Calculations on Mn at the Σ27 (115) symmetric tilt grain boundary (tilt axis [1-10]) in fcc Cu (Cu substitutional site, 0.3 Å off the boundary plane, 1 solute/1.00 nm²) with r2SCAN (remark: this method missed its lab check) yield a segregation energy relative to a substitutional site in bulk Cu (negative = favorable segregation) of 0.01 eV.